Simulation summary

formula; space group; theory; remark; enthalpy of mixing ΔH_mix from the P4/mmm end members TiPt₆Ga and TiPt₆Zn [meV atom⁻¹]
Ti₂Pt₁₂ZnGa; I4/mmm, no. 139; AM05; doubtful: it includes the strain energy of another functional's geometry; -1.846